r²SCAN+rVV10 run on adsorbate-free Ru(0001), surface Ru atom (bonded to H and 9 Ru, and to C of the adsorbate; level with the adsorbate-free surface's top heavy atom; one of 4 alike) beside intact adsorbed RuCp2, 0.99 nm⁻² coverage (remark: partly dissociated, with a bond stretched by over 18%; at best metastable, as a reacted form is lower) finished: Ru–H bond length = 1.81 angstrom, shortest Ru-Ru bond distance = 2.59 angstrom, longest Ru–Ru bond length = 2.76 angstrom, length of the Ru-C bond to the adsorbed species = 2.13 angstrom